First-principles data

α-cristobalite SiO2(101) surface with 4.9 OCH3 groups per nm², reaction OMe* + MoOCl4 → MoOCl4(OMe)* (bound by one of its O in the place of that OMe), lateral cell area: 1.63 nm² by r²SCAN+rVV10 (remark: an unconfirmed saddle) => Bader charge of the reacting Si atom at the transition state 3.34 e, Bader charge of the reacting Mo atom at the transition state 2.45 e